Simulation summary

4H-SiC (P63mc), Si-on-C antisite complexed with a Ga-on-Si substitution, 4H polytype, charge 0, spin 1/2, on the hexagonal site of Si and the quasi-cubic site of C, about Cs symmetry, nucleus: C with 3 Si at 1.86 to 1.87 Å and 1 Ga at 1.96 Å, 3.21 Å from the atom with the most spin, mean of 2 alike by HSE → isotropic ¹³C hyperfine coupling a 11.9 MHz, axial ¹³C hyperfine coupling b (A∥ = a + 2b) 7.70 MHz, net spin on the atom (in its Voronoi cell) 0.070 electrons, net s spin on the atom (in its PAW sphere) 0.003 electrons, net p spin on the atom (in its PAW sphere) 0.040 electrons